DFT results

Ge₃Si₅ in Pm, no. 6, arsenic atom occupying a germanium lattice site (AsGe) (site 3 of 3), 16.7% As doping
functional: DFT (PBEsol)
calculated ε(lowest unoccupied) − ε(highest occupied): 0.000 eV

Ga₆P₅As in Cm, no. 8, neutral gallium vacancy defect (VGa) (site 3 of 6), 36 atoms per supercell
functional: DFT (PBE)
remark: doubtful: the moment doesn't fit the electron count, so bands are partly filled on this k-mesh
calculated ε(lowest unoccupied) − ε(highest occupied): 0.000 eV

WMoS₃Te in P3m1, no. 156, arsenic atom occupying a tellurium lattice site (AsTe), 1/4 substitution
functional: LAK
calculated ε(lowest unoccupied) − ε(highest occupied): 0.000 eV

β-Sn3N4 in P63/m, neutral Li interstitial, 28-atom cell
functional: PBE+D3
calculated ε(lowest unoccupied) − ε(highest occupied): 0.000 eV

tin silicide SnSi₁₁ in P4̄m2, no. 115, neutral silicon vacancy defect (VSi) (site 5 of 6), 24 atoms per supercell
functional: HSE06 hybrid DFT
calculated ε(lowest unoccupied) − ε(highest occupied): 0.032 eV

MoSeTe in P6̄m2, no. 187, bismuth atom occupying a molybdenum lattice site (BiMo) (next to 6 Se), 1/8 substitution
functional: HSEsol
remark: doubtful: the step to a band edge, which was taken from another method's bands, may not hold here
calculated ε(lowest unoccupied) − ε(highest occupied): 0.000 eV

Cd₄S₃Te in P3m1, no. 156, antimony atom occupying a sulfur lattice site (SbS) (site 2 of 3), 1/12 substitution
functional: WC
remark: doubtful: the moment doesn't fit the electron count, so bands are partly filled on this k-mesh
calculated ε(lowest unoccupied) − ε(highest occupied): 0.000 eV

SiGe in Pmma, no. 51, bismuth atom occupying a germanium lattice site (BiGe) (next to 2 Ge and 2 Si), 1/16 substitution
functional: DFT (PBEsol)
calculated ε(lowest unoccupied) − ε(highest occupied): 0.000 eV
calculated maximum bandgap in the neighbourhood of the Fermi energy: 0.244 eV
experiment: Si0.5Ge0.5 (alloy, amorphous): optical gap 1.45 eV (film, hydrogenated a-Si,Ge:H, about 50 at.% Ge, glow discharge, Tauc plot)